| formula | symmetry | case | theory | remark | result |
|---|---|---|---|---|---|
| dititanium nitride | P4₂/mnm | N-site Co | PBEsol on r2SCAN geometries | not checked against measurements | solution energy (against bulk Co and N2) 6.24 eV |
| amorphous SiO₂ network | - | one HF molecule, lowest-energy interstitial site of one cell, centre 2.63 Å from the nearest pristine host atom, shortest contact with the host H···O 1.73 Å | r2SCAN+rVV10 | not checked against measurements; a learned potential made the glass | solution energy (from the free gas, negative if bound) -0.49 eV; zero-point correction to the solution energy 0.07 eV |
| titanium disilicide | Fddd | Au at an interstitial site | PBEsol on r2SCAN geometries | not checked against measurements | solution energy (against bulk Au) 3.41 eV |
| MoSi2 | I4/mmm | Cu on Si's site, rich limits set by the pure elements or spontaneous vacancies, ignoring other compounds | r2SCAN | not checked against measurements; may not be converged with the cell's size | solution energy (Mo-rich, Cu from bulk Cu) 0.73 eV; solution energy (Si-rich, Cu from bulk Cu) 1.44 eV |